Computed values

Compound  Space group  Theory  Magnetic moment [μB/atom]
ordered Hf0.875Ti0.125O2  P-1  HSE06  0.0
CdIn3AsSe4  P3m1  r2SCAN+rVV10  0.0
magnesium germanium nitride  P-4m2  r2SCAN+rVV10  0.0
HfTiSi  Fmmm  r2SCAN  0.0
La3Cu3P4  I-43d  PBEsol  0.0
LiGe3As3  C2/m  r2SCAN+rVV10  0.0
LiAl4O5(OH)3  R3m  r2SCAN  0.0
KV3Mo2O14  Cm  r2SCAN  0.0
Lu4Ti3O12  P1  r2SCAN  0.0
SrIrO4  Cm  r2SCAN  0.1
Zn7GaCrSn3ON11  Pmn2_1  MS2  0.0
ZnMn4Fe3N8  P-4m2  r2SCAN  0.0
Al4As2S3  C2  r2SCAN  0.0
LiBaAlTe3  Cmcm  r2SCAN  0.0
Hf3SnO8  P2  r2SCAN  0.0
WSeS  P-6m2  r2SCAN+D4  0.0